Within PBE0-D3(BJ)//ωB97X-D3(BJ), the reactant complex of the gas-phase oxidative addition Rh(C2H4)(acac) + NH3 → RhH(C2H4)(acac)(NH2) (singlet; acac: acetylacetonate) (remark: not checked against measurements) is found to have an enthalpy at 298 K relative to the separated reactants of -145.6 kJ/mol.
the reactant complex of the gas-phase oxidative addition RhCp + CH3CH2I → Rh(C2H5)CpI (multiplicity = 3) was studied in ωB97M-V//ωB97X-D3(BJ) (remark: not checked against measurements), where its enthalpy at 298 K relative to the separated reactants equals -87.2 kJ/mol.
the reactant complex for the gas-phase reaction of Si(CH3)3(OCH3) with Si(OOH)(OSiH3)3 to give Si(CH3)3(OOSi(OSiH3)3) and CH3OH (singlet; second reactant: a molecular model of a hydroperoxide; surface modeled: silica) was studied in PW6B95-D3(BJ)//ωB97X-D3(BJ) (remark: not checked against measurements), where its enthalpy at 298 K relative to the separated reactants equals -47.3 kJ/mol.
the reactant-complex minimum on the gas-phase potential energy surface for Si(CH3)3(OCH3) + C6H5OH → Si(CH3)3(OC6H5) + CH3OH (singlet; second reactant: a molecular model of a phenolic hydroxyl; surface modeled: an oxidised carbon mask, or a resist) was studied in PBE0-D3(BJ)//ωB97X-D3(BJ) (remark: not checked against measurements), where its enthalpy at 298 K relative to the separated reactants equals -35.5 kJ/mol.
the reactant-side complex along the gas-phase reaction path from MoOCl4 + Si(OH)2(OSiH3)2 to MoO(OSi(OH)(OSiH3)2)Cl3 + HCl (singlet; second reactant: a molecular model of a geminal silanol; surface modeled: silica) was studied in PBE0-D3(BJ)//ωB97X-D3(BJ) (remark: not checked against measurements), where its enthalpy at 298 K relative to the separated reactants equals -66.0 kJ/mol.
Within ωB97M-V//ωB97X-D3(BJ), the reactant complex of the gas-phase abstraction Al(CH3CH(CH3)O)(CH3)2 + CH3 → Al(CH3CH(CH3)O)(CH2)(CH3) + CH4 (spin-1/2 state) (remark: not checked against measurements) is found to have an enthalpy at 298 K relative to the separated reactants of -22.9 kJ/mol.
the product complex of the gas-phase ligand exchange Cu(dmap)2 + SiH2Cl2 → Cu(dmap)Cl + SiH2ClOCH(CH2N(CH3)2)(CH3) (doublet; dmap: 1-dimethylamino-2-propoxide) was studied in ωB97M-V//ωB97X-D3(BJ) (remark: not checked against measurements), where its enthalpy at 298 K relative to the separated reactants equals -136.7 kJ/mol.
a ligand-transfer intermediate in the gas-phase reaction TiF4 + Al(CH3)2Cl → TiClF3 + Al(CH3)2F (singlet state, old and new bonds both present) was studied in ωB97M-V//ωB97X-D3(BJ) (remark: not checked against measurements), where its enthalpy at 298 K relative to the separated reactants equals -85.6 kJ/mol.
the complex between the products AlF2 and HF of the gas-phase AlF3 + H abstraction reaction (spin-1/2 state) was studied in ωB97M-V//ωB97X-D3(BJ) (remark: not checked against measurements), where its enthalpy at 298 K relative to the separated reactants equals 47.7 kJ/mol.
Within ωB97M-V//ωB97X-D3(BJ), the product complex of the gas-phase silylation InCp + SiH4 → In(SiH3) + CpH (spin-zero state) (remark: not checked against measurements) is found to have an enthalpy at 298 K relative to the separated reactants of 117.1 kJ/mol.
the pre-reaction complex of the gas-phase addition WO2Cl2 + NH3 → W(NH2O)(OH)Cl2 (spin-zero state) was studied in PBE0-D3(BJ)//ωB97X-D3(BJ) (remark: not checked against measurements; strong spin-orbit coupling is left out), where its enthalpy at 298 K relative to the separated reactants equals -81.7 kJ/mol.
Within r²SCAN-D4//ωB97X-D3(BJ), the reactant complex of the gas-phase abstraction IrH(CO)4 + OH → Ir(CO)4 + H2O (doublet) (remark: not checked against measurements; strong spin-orbit coupling is left out) is found to have an enthalpy at 298 K relative to the separated reactants of -53.5 kJ/mol.
the reactant complex of the gas-phase oxidative addition Rh(C2H4)Cp + HCl → RhH(C2H4)CpCl (spin-zero state) was studied in PW6B95-D3(BJ)//ωB97X-D3(BJ) (remark: not checked against measurements), where its enthalpy at 298 K relative to the separated reactants equals -43.8 kJ/mol.
Within PW6B95-D3(BJ)//ωB97X-D3(BJ), the reactant complex of the gas-phase ligand exchange MoCp(CO)2(NO) + AlH3 → MoH(CO)2(NO) + AlH2Cp (singlet) (remark: not checked against measurements) is found to have an enthalpy at 298 K relative to the separated reactants of -58.6 kJ/mol.
Within PBE0-D3(BJ)//ωB97X-D3(BJ), the reactant complex of the gas-phase ligand exchange MoOF4 + AlCl3 → MoOClF3 + AlCl2F (singlet) (remark: not checked against measurements) is found to have an enthalpy at 298 K relative to the separated reactants of -52.8 kJ/mol.
the reactant complex of the gas-phase abstraction Ta((CH3)3CN)(N(CH3)2)3 + H → Ta(CH3C(CH2)(CH3)N)(N(CH3)2)3 + H2 (doublet) was studied in PW6B95-D3(BJ)//ωB97X-D3(BJ) (remark: not checked against measurements), where its enthalpy at 298 K relative to the separated reactants equals -34.6 kJ/mol.
Within ωB97M-V//ωB97X-D3(BJ), the reactant-complex minimum on the gas-phase potential energy surface for CH3CH2OH + Si(OCH3)(OSiH3)3 → CH3OH + Si(OSiH3)3(OCH2CH3) (singlet; second reactant: a molecular model of a methoxy group; surface modeled: silica) (remark: not checked against measurements) is found to have an enthalpy at 298 K relative to the separated reactants of -32.7 kJ/mol.
Within ωB97M-V//ωB97X-D3(BJ), the reactant complex of the gas-phase protolysis Pt(CH3)2(cod) + HCl → Pt(CH3)(cod)Cl + CH4 (singlet; cod: 1,5-cyclooctadiene) (remark: not checked against measurements) is found to have an enthalpy at 298 K relative to the separated reactants of -27.2 kJ/mol.
the TaCl5···(CH3)2NNH2 reactant complex on the gas-phase protonolysis pathway to Ta(CH3N(CH3)NH)Cl4 + HCl (spin-zero state) was studied in PW6B95-D3(BJ)//ωB97X-D3(BJ) (remark: not checked against measurements), where its enthalpy at 298 K relative to the separated reactants equals -110.6 kJ/mol.
the ScCl3···CH3CH(CH3)OH reactant complex on the gas-phase protonolysis pathway to Sc(CH3CH(CH3)O)Cl2 + HCl (spin-zero state) was studied in PW6B95-D3(BJ)//ωB97X-D3(BJ) (remark: not checked against measurements), where its enthalpy at 298 K relative to the separated reactants equals -148.0 kJ/mol.
the product complex of the gas-phase silylation NiCp2 + SiH4 → Ni(SiH3)Cp + CpH (multiplicity = 3) was studied in ωB97M-V//ωB97X-D3(BJ) (remark: not checked against measurements), where its enthalpy at 298 K relative to the separated reactants equals 106.3 kJ/mol.
a ligand-transfer intermediate in the gas-phase reaction WCl6 + AlI3 → WCl5I + AlClI2 (singlet, not on the pathway, new bonds present alongside those to be cleaved) was studied in ωB97M-V//ωB97X-D3(BJ) (remark: not checked against measurements), where its enthalpy at 298 K relative to the separated reactants equals 7.4 kJ/mol.
Within r²SCAN-D4//ωB97X-D3(BJ), the precomplex for the vapor-phase conversion of HfI4 and Si(OH)(OSiH3)3 into Hf(OSi(OSiH3)3)I3 and HI (singlet; second reactant: a molecular model of a lone silanol; surface modeled: silica) (remark: not checked against measurements) is found to have an enthalpy at 298 K relative to the separated reactants of -60.9 kJ/mol.
Within ωB97M-V//ωB97X-D3(BJ), the product complex of the gas-phase protolysis NiCp2 + HCl → NiCpCl + CpH (multiplicity = 3) (remark: not checked against measurements) is found to have an enthalpy at 298 K relative to the separated reactants of -27.0 kJ/mol.
the post-reactive complex in the gas-phase abstraction reaction of RuCl2(CO)3 with SiH3 to give RuCl(CO)3 and SiH3Cl (spin-1/2 state) was studied in PBE0-D3(BJ)//ωB97X-D3(BJ) (remark: not checked against measurements), where its enthalpy at 298 K relative to the separated reactants equals -191.2 kJ/mol.
the encounter complex in the gas-phase protolytic reaction of GeCl4 with N2H4 yielding GeCl3NHNH2 and HCl (spin-zero state) was studied in PBE0-D3(BJ)//ωB97X-D3(BJ) (remark: not checked against measurements), where its enthalpy at 298 K relative to the separated reactants equals -40.6 kJ/mol.
a ligand-transfer intermediate in the gas-phase reaction IrF6 + Al(CH3)3 → Ir(CH3)F5 + Al(CH3)2F (quartet, whose only reacting bonds are the old Ir-F and the new Al-F) was studied in PBE0-D3(BJ)//ωB97X-D3(BJ) (remark: not checked against measurements; strong spin-orbit coupling is left out), where its enthalpy at 298 K relative to the separated reactants equals -213.2 kJ/mol.
Within PBE0-D3(BJ)//ωB97X-D3(BJ), the reactant complex of the gas-phase silylation Cu(Me-amd) + SiH4 → Cu(SiH3) + HMe-amd (singlet; HMe-amd: N,N'-dimethylacetamidine, Me-amd: N,N'-dimethylacetamidinate) (remark: not checked against measurements) is found to have an enthalpy at 298 K relative to the separated reactants of -99.9 kJ/mol.
Within r²SCAN-D4//ωB97X-D3(BJ), the reactant complex (RC) for the abstraction RhCl3(g) + SiCl3(g) → RhCl2(g) + SiCl4(g) (spin-1/2 state) (remark: not checked against measurements; a ground state's spin is unsure) is found to have an enthalpy at 298 K relative to the separated reactants of -278.4 kJ/mol.
the post-reactive complex for Nb(CH3O)5 + Si2H6 → NbH(CH3O)4 + CH3OSiH2SiH3 (ligand exchange, gas phase) (spin-zero state) was studied in r²SCAN-D4//ωB97X-D3(BJ) (remark: not checked against measurements), where its enthalpy at 298 K relative to the separated reactants equals 1.7 kJ/mol.
Within ωB97M-V//ωB97X-D3(BJ), the reactant complex of the gas-phase reaction Mo(MeCp)(CO)(NO) + Si(OH)2(OSiH3)2 → MoH(OSi(OH)(OSiH3)2)(MeCp)(CO)(NO) (singlet; second reactant: a molecular model of a geminal silanol; surface modeled: silica) (remark: not checked against measurements) is found to have an enthalpy at 298 K relative to the separated reactants of -160.6 kJ/mol.